First-principles data

* Ca2 Cl1 O4 V1 in Pbcm: HSE06 computed min. direct gap 4.93 eV, computed E_gap with SO coupling 4.93 eV
* vanadium dioxyfluoride in Cc: r2SCAN stiffness matrix element C44 66.4 GPa, stiffness matrix element C55 31.0 GPa, stiffness matrix element C66 64.4 GPa, stiffness matrix element C15 -11.5 GPa, stiffness matrix element C25 -0.8 GPa, stiffness matrix element C35 -13.9 GPa
* C15H15NO6S in P-1: r²SCAN+rVV10 V/N 9.6 Å³ per atom
* Ce₂NiF₁₀·8H₂O in P2₁/c: r²SCAN+U+rVV10 shifted to the HSE06 gap computed energy difference ΔE (absorption onset minus band gap) 0.19 eV, direct absorption edge (α = 10 μm⁻¹) 4.08 eV, optical absorption coefficient for vertical transitions at a wavelength of 589 nm 0.00 per μm, photovoltaic efficiency limit of a 0.5 μm film from direct optical transitions 10.8 %
* Ge4 Ir3 La2 Pd1 in P-4m2: r2SCAN density of states at the Fermi level 0.61 per eV per atom
* Co1 F6 Ga1 Na1 in P-31c: r²SCAN+U electric field gradient (EFG) Vzz at sodium nuclei -0.08 ×10²¹ V/m², asymmetry parameter η of the Na EFG tensor 0.00, size of the Na NMR quadrupolar coupling CQ 0.202 MHz, highest NQR transition frequency for Na 0.101 MHz, electric field gradient (EFG) Vzz at cobalt nuclei 9.66 ×10²¹ V/m², asymmetry parameter η of the Co EFG tensor 0.00
* Ba3LaRu2O9 in P63/mmc: r2SCAN size of the Ru NMR quadrupolar coupling CQ 112 MHz, highest NQR transition frequency for Ru 33.6 MHz
* Ga2 Ni3 Rh3 in Pmmm: r2SCAN ⟨V_Bader⟩(Ni) 10.9 Å³, ⟨V_Bader⟩(Rh) 15.5 Å³, ⟨V_Bader⟩(Ga) 10.7 Å³
* Ga1 Rh1 V2 in Pmmn: r²SCAN with spin–orbit coupling magneto-crystalline anisotropy energy density K_MCA 0.70 MJ/m³, magnetocrystalline anisotropy energy 0.12 meV per magnetic atom
* Co7 Pd1 in Fm-3m: r2SCAN magnetic moment per atom 1.71 Bohr magnetons per atom
* As1 Rb1 in P2₁2₁2₁: r²SCAN+rVV10 formation energy from the elements -0.58 eV per atom
* ZnWF6 in R-3: r²SCAN with spin–orbit coupling (remark: may be wrong, to judge by measurements) spin magnetization 0.22 T
* Ge3 Pt1 Sc3 in C2/m: r2SCAN formation energy from the elements -0.98 eV per atom
* O6 Rh2 W1 in P4₂/mnm: r2SCAN 450 nm reflectance 35 %, 550 nm reflectance 40 %, 633 nm reflectance 39 %, 650 nm reflectance 39 %
* Ba4 O10 Sn3 in Cmce: r2SCAN formation energy from the elements -2.45 eV per atom
* LiAg3Ir2O6 in C2/m: r2SCAN L* value 62, CIELAB a* (+ red, − green) -1, CIELAB b* -3, C* 3